Simulation summary

With r²SCAN, we obtain for CsClF₂ (I4/mcm, #140) a density of 3.68 g/cm³ and a cohesive energy of 2.76 eV/atom.